Computed values

formula  symmetry  case  theory  remark  result
HfTi$_2$Zn$_2$Al$_2$  No. 12  +0.75% (001) biaxial strain  r²SCAN+SOC  doubtful: the average over energy may be far from the value at the Fermi level itself, and can even change the other way  electronic DOS in a window of about ±0.4 eV centered on the Fermi energy 0.697 states/eV per atom
IrCoNi2Si8  R-3m  at 6 GPa  HSE06  -  electronic DOS in a window of about ±0.4 eV centered on the Fermi energy 0.144 states/eV per atom
trigonal Nb₂SSeTe₂  P3m1  +1% biaxial strain in the (0001) plane, other dimensions held  rVV10  -  electronic DOS in a window of about ±0.4 eV centered on the Fermi energy 0.780 states/eV per atom; strain energy 2.439 meV atom⁻¹; average in-plane stress (σ$_{xx}$ + σ$_{yy}$)/2 (tensile > 0) 1.472 GPa
HfWSi$_2$C$_4$  No. 156  40% unlike-species pairs, P3m1 ordering  vdW-DF2  -  electronic DOS in a window of about ±0.4 eV centered on the Fermi energy 0.340 states/eV per atom
Pt2NiZn  I4/mmm  no spin  PBEsol  doubtful: the average over energy may be far from the value at the Fermi level itself, and can even change the other way  electronic DOS in a window of about ±0.4 eV centered on the Fermi energy 1.185 states/eV per atom
Zn2SbNi3O8  R-3m  -  PBEsol+SOC  not the ground state  electronic DOS in a window of about ±0.4 eV centered on the Fermi energy 0.253 states/eV per atom; largest local magnetic moment (spin contribution) 1.272 μB; largest absolute orbital contribution to an atom's magnetic moment 0.102 μB
Sn$_6$In$_6$P$_2$N  No. 12  -  r2SCAN  -  electronic DOS in a window of about ±0.4 eV centered on the Fermi energy 0.382 states/eV per atom
BeCu$_2$PbTe$_4$  No. 5  -  HSE06  -  electronic DOS in a window of about ±0.4 eV centered on the Fermi energy 0.163 states/eV per atom
Y$_3$Ga$_3$Zn$_2$N$_2$  No. 166  fixed Y$_3$Sc$_3$Zn$_2$N$_2$ cell  r2SCAN  -  electronic DOS in a window of about ±0.4 eV centered on the Fermi energy 0.558 states/eV per atom
NbCo$_2$  No. 194  -4.5% (10$\bar{1}$0) biaxial strain  r2SCAN  -  electronic DOS in a window of about ±0.4 eV centered on the Fermi energy 1.127 states/eV per atom; spin polarization near the Fermi level -12.08 %; largest local magnetic moment (spin contribution) 1.784 μB
ordered Ta$_{0.25}$Nb$_{0.75}$Ni$_2$  No. 156  +1% (10$\bar{1}$0) biaxial strain  PBEsol  -  electronic DOS in a window of about ±0.4 eV centered on the Fermi energy 1.326 states/eV per atom; strain energy 2.861 meV atom⁻¹; average in-plane stress (σ$_{xx}$ + σ$_{yy}$)/2 (tensile > 0) 3.862 GPa
Zr3Bi2Sb  Cmcm  -  r²SCAN+SOC  -  electronic DOS in a window of about ±0.4 eV centered on the Fermi energy 0.556 states/eV per atom
trigonal InAlBAs₃  P3m1  P3m1 order with 50% unlike pairs  PBEsol  -  electronic DOS in a window of about ±0.4 eV centered on the Fermi energy 0.066 states/eV per atom; total energy with respect to the P3m1 configuration with 33% unlike-atom pairs -41.72 meV atom⁻¹
spinel MgTi$_2$O$_4$  -  +2.4% [111] uniaxial strain, lateral dimensions fixed  PBEsol  -  electronic DOS in a window of about ±0.4 eV centered on the Fermi energy 0.602 states/eV per atom; strain energy 4.897 meV atom⁻¹; uniaxial stress (+ tensile, − compressive) 6.461 GPa
Ti$_8$FeCo$_3$In$_4$  No. 1  under 12 GPa pressure  r2SCAN  -  electronic DOS in a window of about ±0.4 eV centered on the Fermi energy 0.812 states/eV per atom
La$_4$BiS$_7$  No. 115  under 3 GPa pressure  r²SCAN+SOC  -  electronic DOS in a window of about ±0.4 eV centered on the Fermi energy 0.216 states/eV per atom
Ta3Co4Ge4  Immm  -  optB86b-vdW  -  electronic DOS in a window of about ±0.4 eV centered on the Fermi energy 0.597 states/eV per atom
MnO$_4$  No. 10  AFM, alternating (010) planes  r²SCAN+D3(BJ)  doubtful: the run may have ended in a false, metastable or unconverged electronic or spin state  electronic DOS in a window of about ±0.4 eV centered on the Fermi energy 0.758 states/eV per atom; largest local magnetic moment (spin contribution) 1.944 μB
NpNi$_2$Pb$_2$  No. 139  -  HLE17  -  electronic DOS in a window of about ±0.4 eV centered on the Fermi energy 1.063 states/eV per atom; largest local magnetic moment (spin contribution) 4.539 μB
MoMnAs  P-43m  +1.5% uniaxial strain along [110], other dimensions held  r2SCAN  -  electronic DOS in a window of about ±0.4 eV centered on the Fermi energy 0.409 states/eV per atom; strain energy 3.041 meV atom⁻¹; uniaxial stress (+ tensile, − compressive) 4.164 GPa
URuB4  Cmmm  +3% uniaxial strain along [001]  MS-B86bl  -  electronic DOS in a window of about ±0.4 eV centered on the Fermi energy 0.941 states/eV per atom; strain energy 10.06 meV atom⁻¹; uniaxial stress (+ tensile, − compressive) 10.73 GPa
ordered Ta$_{0.5}$Nb$_{0.5}$Pd$_3$  No. 11  under 2 GPa pressure  PBEsol  -  electronic DOS in a window of about ±0.4 eV centered on the Fermi energy 0.549 states/eV per atom
TaWZr$_2$S$_8$  No. 156  -  r²SCAN+D3(BJ)  -  electronic DOS in a window of about ±0.4 eV centered on the Fermi energy 0.316 states/eV per atom; Voigt–Reuss–Hill shear modulus 25.51 GPa; modulus of elasticity (Hill average) 65.39 GPa; C$_{11}$ 178.5 GPa; C$_{12}$ 65.77 GPa; C$_{13}$ 7.51 GPa
SbTeSe$_4$  No. 12  C2/m atomic arrangement  LDA  -  electronic DOS in a window of about ±0.4 eV centered on the Fermi energy 0.374 states/eV per atom